DFT results

r2SCAN meta-GGA run on a-InGaZnO₄ at a low density of 5.53 g/cm³, O atom (neighbours Ga at 1.82 Å (which has 4 O), In at 2.05 Å (5 O), In at 2.25 Å (4 O); 3.21 Å from the defect) at an O vacancy holding one H (charge -1; as H on metal; the missing O was bonded to 2 In and 1 Ga; nearest metals In at 1.9 Å, Ga at 1.9 Å, In at 2.1 Å, Zn at 3.9 Å and Zn at 3.9 Å) (remark: not checked against measurements; a learned potential made the glass; metals trap two of the electrons, and in HSE06 such forms are almost never as stable as charge +1; without the cell's charged background, about 0.2 eV higher per unit of positive charge; with the core hole its sign may differ) finished: initial-state O 1s core-level binding energy shift relative to the O average in the defect-free film = -0.53 eV, initial-state oxygen 1s core-electron binding energy minus that of the same atom without the defect = -0.49 eV
r2SCAN meta-GGA run on amorphous indium gallium zinc oxide with an atomic ratio of In:Ga:Zn = 3:2:1, O atom (bonded to 2 In and 2 Ga; 3.22 Å from the defect) at an O vacancy (charge 0; the missing O was bonded to 2 In and 1 Ga; nearest metals In at 1.8 Å, In at 2.3 Å, Ga at 2.6 Å, Ga at 3.0 Å and Ga at 3.3 Å) (remark: not checked against measurements; a learned potential made the glass; it may ionize in a larger cell; with the core hole its sign may differ) finished: initial-state O 1s core-level binding energy shift relative to the O average in the defect-free film = -0.36 eV, initial-state oxygen 1s core-electron binding energy minus that of the same atom without the defect = -0.17 eV
r2SCAN meta-GGA run on amorphous indium gallium zinc oxide with an atomic ratio of In:Ga:Zn = 4:2:3, O atom (bonded to 4 In; 3.94 Å from the defect) at interstitial H (charge -1; as a hydroxyl; nearest metals In at 2.6 Å, In at 2.7 Å, In at 2.8 Å, In at 2.8 Å and Zn at 3.1 Å) (remark: not checked against measurements; a learned potential made the glass; it may ionize in a larger cell; metals trap two of the electrons, and in HSE06 such forms are almost never as stable as charge +1; includes a lasting rearrangement of the glass; without the cell's charged background, about 0.2 eV higher per unit of positive charge; with the core hole its sign may differ) finished: initial-state O 1s core-level binding energy shift relative to the O average in the defect-free film = -0.21 eV, initial-state oxygen 1s core-electron binding energy minus that of the same atom without the defect = -0.14 eV
r2SCAN meta-GGA run on amorphous indium gallium zinc oxide with an atomic ratio of In:Ga:Zn = 2:2:1, O atom (bonded to 3 In; 3.60 Å from the defect) at interstitial H (charge -1; as a hydroxyl; nearest metals In at 2.6 Å, In at 2.8 Å, In at 2.9 Å, Ga at 3.0 Å and In at 3.1 Å) (remark: not checked against measurements; a learned potential made the glass; the structure isn't a minimum in HSE06; metals trap two of the electrons, and in HSE06 such forms are almost never as stable as charge +1; includes a lasting rearrangement of the glass; without the cell's charged background, about 0.2 eV higher per unit of positive charge; with the core hole its sign may differ) finished: initial-state O 1s core-level binding energy shift relative to the O average in the defect-free film = -0.23 eV, initial-state oxygen 1s core-electron binding energy minus that of the same atom without the defect = -0.02 eV